Simulation summary

[PBEsol] Li3BN2 (space group P42/mnm), Si substituting for B, 1 in 4: net spin magnetisation per cell = 0.989 μ_B, maximum site-projected spin moment = 0.138 μ_B
[GFN1-xTB (tight binding)] Ge7Si (space group C2/m), neutral Si-on-Ge antisite (site 5 of 5), 32-atom cell: calculated highest occupied to lowest unoccupied eigenvalue gap = 0.199 eV